{"compound": "Pt3Al5Si", "space_group": "P3m1", "method": "DFT-r2SCAN", "calculated density [g cm⁻³]": 8.20, "formation energy ΔE_cp relative to the most competing phases [meV/atom]": 14, "E_coh per atom [eV/atom]": 5.32, "Fermi-level density of states [per eV per atom]": 0.34}
{"compound": "LaCd3", "space_group": "Fm-3m", "method": "DFT-r2SCAN", "calculated density [g cm⁻³]": 7.90, "formation energy ΔE_cp relative to the most competing phases [meV/atom]": 19, "E_coh per atom [eV/atom]": 2.14, "Fermi-level density of states [per eV per atom]": 0.38}
{"compound": "β-GaS", "method": "vdW-DF-cx", "calculated density [g cm⁻³]": 3.91, "formation energy ΔE_cp relative to the most competing phases [meV/atom]": -85, "measured": "density 3.75 g/cm³ (hexagonal)"}
{"compound": "LuSF", "space_group": "P4/nmm", "method": "DFT-r2SCAN", "calculated density [g cm⁻³]": 8.17, "formation energy ΔE_cp relative to the most competing phases [meV/atom]": 23, "E_coh per atom [eV/atom]": 5.94, "measured": "LuSF (hexagonal β, P63/mmc): density 6.73 g/cm³ (X-ray density)"}
{"compound": "Ba2S3", "space_group": "Ibam", "method": "r2SCAN+rVV10", "calculated density [g cm⁻³]": 3.57, "formation energy ΔE_cp relative to the most competing phases [meV/atom]": 311, "E_coh per atom [eV/atom]": 4.42, "measured": "Ba2S3 (I41md): density 4.13 g/cm³ (single crystal, X-ray density, X-ray diffraction)"}
{"compound": "Ag4AlO2", "space_group": "R-3m", "method": "DFT-r2SCAN", "calculated density [g cm⁻³]": 8.51, "formation energy ΔE_cp relative to the most competing phases [meV/atom]": 17, "E_coh per atom [eV/atom]": 4.19, "Fermi-level density of states [per eV per atom]": 0.13}
{"compound": "La2O(IO3)(IO4)", "space_group": "Pc", "method": "r2SCAN+rVV10", "calculated density [g cm⁻³]": 6.05, "formation energy ΔE_cp relative to the most competing phases [meV/atom]": 56, "E_coh per atom [eV/atom]": 4.72}
{"compound": "Cs2NaVCl6", "space_group": "Fm-3m", "method": "r2SCAN+rVV10", "calculated density [g cm⁻³]": 3.41, "formation energy ΔE_cp relative to the most competing phases [meV/atom]": -18, "E_coh per atom [eV/atom]": 3.68}
{"compound": "Pt3InH", "space_group": "Pm-3m", "method": "DFT-r2SCAN", "calculated density [g cm⁻³]": 17.14, "formation energy ΔE_cp relative to the most competing phases [meV/atom]": 57, "Fermi-level density of states [per eV per atom]": 0.16}
{"compound": "LiNiSb", "space_group": "P4/nmm", "method": "DFT-r2SCAN", "calculated density [g cm⁻³]": 6.09, "E_coh per atom [eV/atom]": 3.33, "Fermi-level density of states [per eV per atom]": 0.654}
{"compound": "PtIn6Ga2O8", "space_group": "Fm-3m", "method": "r2SCAN+rVV10", "calculated density [g cm⁻³]": 7.65, "formation energy ΔE_cp relative to the most competing phases [meV/atom]": -36, "E_coh per atom [eV/atom]": 4.70}
{"compound": "CsPb2F5", "space_group": "I4/mmm", "method": "r2SCAN+rVV10", "calculated density [g cm⁻³]": 7.17, "E_coh per atom [eV/atom]": 4.10}
{"compound": "Ba3Ti3O6(BO3)2", "space_group": "P31m", "system": "no spin", "method": "DFT-r2SCAN", "calculated density [g cm⁻³]": 4.95, "E_coh per atom [eV/atom]": 6.55}
{"compound": "LuZr3S6", "space_group": "C2/m", "method": "DFT-r2SCAN", "calculated density [g cm⁻³]": 5.04, "formation energy ΔE_cp relative to the most competing phases [meV/atom]": 36, "E_coh per atom [eV/atom]": 5.86, "Fermi-level density of states [per eV per atom]": 0.52}
{"compound": "orthorhombic perovskite NaTaO3", "space_group": "Pnma", "method": "DFT-r2SCAN", "calculated density [g cm⁻³]": 7.15, "formation energy ΔE_cp relative to the most competing phases [meV/atom]": -56, "E_coh per atom [eV/atom]": 6.41, "measured": "density 7.119 g/cm³ (perovskite type, X-ray cell volume)"}
{"compound": "Ba2YCl7", "space_group": "P21/c", "method": "r2SCAN+rVV10", "calculated density [g cm⁻³]": 3.69, "formation energy ΔE_cp relative to the most competing phases [meV/atom]": -8, "E_coh per atom [eV/atom]": 4.72}
{"compound": "RhH", "space_group": "F-43m", "method": "DFT-r2SCAN", "calculated density [g cm⁻³]": 9.84, "E_coh per atom [eV/atom]": 3.82, "Fermi-level density of states [per eV per atom]": 0.565}
{"compound": "TbNi2As2", "space_group": "I4/mmm", "method": "DFT-r2SCAN", "calculated density [g cm⁻³]": 8.91, "Fermi-level density of states [per eV per atom]": 0.325}
{"compound": "ThCr2Si2-type PrNi2As2", "space_group": "I4/mmm", "method": "DFT-r2SCAN", "calculated density [g cm⁻³]": 8.05, "formation energy ΔE_cp relative to the most competing phases [meV/atom]": 22, "Fermi-level density of states [per eV per atom]": 0.39}
{"compound": "K3ReO2(CN)4", "space_group": "P-1", "method": "r2SCAN+rVV10", "calculated density [g cm⁻³]": 2.81, "E_coh per atom [eV/atom]": 5.39}
{"compound": "ScIn3Cl6", "space_group": "P2_1/c", "system": "no spin", "method": "r2SCAN+rVV10", "calculated density [g cm⁻³]": 3.58, "E_coh per atom [eV/atom]": 3.61}
{"compound": "BaPdB2O5", "space_group": "C2", "method": "DFT-r2SCAN", "calculated density [g cm⁻³]": 4.60, "formation energy ΔE_cp relative to the most competing phases [meV/atom]": 85, "E_coh per atom [eV/atom]": 5.93}
{"compound": "ThZr3Se6", "space_group": "C2/m", "method": "r2SCAN+rVV10", "calculated density [g cm⁻³]": 6.46, "formation energy ΔE_cp relative to the most competing phases [meV/atom]": 48, "E_coh per atom [eV/atom]": 5.73, "Fermi-level density of states [per eV per atom]": 0.62}
{"compound": "KAg3Se2", "space_group": "C2/m", "method": "DFT-r2SCAN", "calculated density [g cm⁻³]": 5.96, "formation energy ΔE_cp relative to the most competing phases [meV/atom]": -8, "E_coh per atom [eV/atom]": 2.93}
{"compound": "Ba2N", "space_group": "R-3m", "method": "r2SCAN+rVV10", "calculated density [g cm⁻³]": 4.61, "E_coh per atom [eV/atom]": 3.72, "Fermi-level density of states [per eV per atom]": 0.62}
{"compound": "MgGeN2", "space_group": "Pmc2_1", "method": "r2SCAN+rVV10", "calculated density [g cm⁻³]": 4.46, "formation energy ΔE_cp relative to the most competing phases [meV/atom]": 38, "E_coh per atom [eV/atom]": 4.62, "measured": "MgGeN2 (Pna21): density 4.41 g/cm³ (X-ray density, X-ray powder diffraction)"}
{"compound": "K3Ag2Cl5", "space_group": "Imm2", "method": "r2SCAN+rVV10", "calculated density [g cm⁻³]": 3.24, "E_coh per atom [eV/atom]": 3.18}
{"compound": "V2CP MAX phase", "space_group": "P6_3/mmc", "method": "DFT-r2SCAN", "calculated density [g cm⁻³]": 5.46, "formation energy ΔE_cp relative to the most competing phases [meV/atom]": -21, "E_coh per atom [eV/atom]": 5.87, "Fermi-level density of states [per eV per atom]": 0.41, "measured": "density 5.38 g/cm³"}
{"compound": "Rb2CuRhBr6", "space_group": "Fm-3m", "method": "r2SCAN+rVV10", "calculated density [g cm⁻³]": 5.04, "formation energy ΔE_cp relative to the most competing phases [meV/atom]": 33, "E_coh per atom [eV/atom]": 3.13}
{"compound": "Tl2TiO3", "space_group": "Cmcm", "method": "DFT-r2SCAN", "calculated density [g cm⁻³]": 8.22, "formation energy ΔE_cp relative to the most competing phases [meV/atom]": 76, "E_coh per atom [eV/atom]": 4.90}
{"compound": "Zn2F5", "space_group": "Immm", "method": "r2SCAN+rVV10", "calculated density [g cm⁻³]": 4.33, "formation energy ΔE_cp relative to the most competing phases [meV/atom]": 104, "E_coh per atom [eV/atom]": 3.27, "Fermi-level density of states [per eV per atom]": 0.34}
{"compound": "NbSeS2", "space_group": "P2_1/m", "method": "r2SCAN+rVV10", "calculated density [g cm⁻³]": 5.11, "E_coh per atom [eV/atom]": 4.80, "Fermi-level density of states [per eV per atom]": 0.297}